Calculated properties

DFT (r2SCAN) predicts that Ho2CuGe6 in Amm2, #38 has an absorption of a small sphere in water (400 to 700 nm) of 12 μm²/μm³ and an absorption of a small sphere in water (700 to 1350 nm) of 3.4 μm²/μm³.
DFT (r2SCAN) gives HfNi2Si3 in I4/mmm, #139 an interband ε2 (0.5 eV) of 45, an interband ε2 (0.75 eV) of 24, an interband ε2 (1 eV) of 20, an interband ε2 (1.25 eV) of 18, an interband ε2 (1.5 eV) of 18 and an interband ε2 (2 eV) of 24.